Calculations on TaV₂Pt [Ama2] with DFT-r2SCAN yield a mean Bader basin volume (Ta) of 15.2 Å³, a mean Bader basin volume (V) of 11.1 Å³ and a mean Bader basin volume (Pt) of 22.9 Å³. With DFT-r2SCAN, we obtain for HfTiZnGa [I4̄m2] a mean Bader basin volume (Hf) of 16.3 Å³, a mean Bader basin volume (Ti) of 12.3 Å³, a mean Bader basin volume (Zn) of 17.9 Å³ and a mean Bader basin volume (Ga) of 20.2 Å³. With DFT-r2SCAN, we obtain for UNp₂HfN₄ [P2/m] a mean Bader basin volume (U) of 16.7 Å³, a mean Bader basin volume (Np) of 18.0 Å³, a mean Bader basin volume (Hf) of 11.3 Å³ and a mean Bader basin volume (N) of 11.7 Å³. Calculations on Td-MoTe₂ with r²SCAN+rVV10 yield a mean Bader basin volume (Mo) of 15.4 Å³ and a mean Bader basin volume (Te) of 31.3 Å³. With DFT-r2SCAN, we obtain for Li6Sn2O7 [P-1] a mean Bader basin volume (Li) of 3.2 Å³, a mean Bader basin volume (Sn) of 9.7 Å³ and a mean Bader basin volume (O) of 16.2 Å³. Calculations on C₂₆H₃₀N₄S₄ [P1̄] with r²SCAN+rVV10 yield a mean Bader basin volume (C) of 8.9 Å³, a mean Bader basin volume (H) of 6.7 Å³, a mean Bader basin volume (N) of 14.9 Å³ and a mean Bader basin volume (S) of 24.9 Å³. Calculations on La3Rh2Ge7 [Cmmm] with DFT-r2SCAN yield a mean Bader basin volume (La) of 21.6 Å³, a mean Bader basin volume (Rh) of 20.2 Å³ and a mean Bader basin volume (Ge) of 21.1 Å³. With r²SCAN+U, we obtain for Cs₂NpF₇ [C2/c] a mean Bader basin volume (Cs) of 34.4 Å³, a mean Bader basin volume (Np) of 13.6 Å³ and a mean Bader basin volume (F) of 14.7 Å³.